## BaSi2 (space group P4332, No. 212), Ce on the Ba site (Ce_Ba), on 1 of 8 sublattice sites
PBEsol results
lattice constant a: 6.617 Å
mean distance from the doped site to its 8 nearest neighbours: 3.230 Å
change in volume per atom: -2.061 %

## CdSe24Ta11 (space group P31m, No. 157)
HSE06+D3(BJ) results
density of states within about 0.4 eV of the Fermi level: 0.469 states/eV per atom

## HgP2 (space group Cm, No. 8), (11-20)-oriented surface, 8.3 Å thick layer
PBEsol results
computed band gap: 0.00 eV

## Al5NiSc3 (space group P-62m, No. 189)
r²SCAN results
volume: 17.6 Å³/atom

## Ca2HgI4 (space group R-3m, No. 166), 2D form, 2L
r²SCAN+rVV10 results
hole mass (harmonic mean over directions): 3.337 m_e

## AlIrLa, slab cut parallel to the (010) plane, roughly 8 angstroms thick, using the ordered phase's crystallographic axes, outermost aluminum atoms replaced by antimony
MS0 results
computed band gap: 0.00 eV

## Ir6MnTi5 (space group P2/m, No. 10), (001)-oriented surface, 13.2 Å thick layer
r²SCAN results
remark: not the ground state
density of states within about 0.2 eV of the Fermi level: 0.529 states/eV per atom
spin polarisation near the Fermi level: -14.81 %
largest spin moment on one atom: 3.859 μB

## Ir7Ni (space group Fm-3m, No. 225)
PBEsol+DMFT results
largest lasting moment of a d shell in the paramagnet: 0.319 μB
largest instantaneous moment of a d shell: 1.036 μB

## In2S2Se (space group R-3m, No. 166), 2D form, 1 monolayer
rVV10 results
electron affinity: 6.03 eV

## IrSr2Zn (space group R3m, No. 160), (11-20)-oriented surface, 6.5 Å thick layer
r²SCAN results
density of states within about 0.2 eV of the Fermi level: 0.682 states/eV per atom

## rock-salt CrN (space group Fm-3m), Zn substituting for Cr, 1 in 16
PBEsol+DMFT results
remark: not the ground state
largest lasting moment of a d shell in the paramagnet: 2.734 μB
largest instantaneous moment of a d shell: 2.971 μB

## MgNiSi (space group P4/nmm, No. 129), neutral antisite Si on the Mg sublattice (Si_Mg), 48 atoms per supercell, pure elements as reference
HSE06 results
remark: doubtful: it includes the strain energy of another functional's geometry
formation energy: 0.81 eV

## Al3FeSi2 (space group I4cm, No. 108)
optB88-vdW results
density of states within about 0.4 eV of the Fermi level: 0.234 states/eV per atom

## hexagonal perovskite Cl3CoRb, (11-20)-oriented surface, 10.4 Å thick layer
HSE06 results
largest spin moment on one atom: 2.715 μB

## HfP4V6 (space group P-6m2, No. 187), neutral missing vanadium atom (Va_V) (11-fold site), 33 atoms per supercell, pure elements as reference
MS0 results
remark: doubtful: it includes the strain energy of another functional's geometry
formation energy: 2.54 eV

## Ti2ZnAl3, (100) film, about 8 Å thick (on the ordered crystal's own axes), with In for the outermost Al
r²SCAN results
work function: 4.41 eV